ZrO2 (Pca21), substitutional ruthenium impurity at the zirconium site by HSE06 -> distance from the Ru atom to its nearest neighbour, O (charge -4) 2.01 Å, displacement of the Ru atom from the lattice site (charge -4) 1.03 Å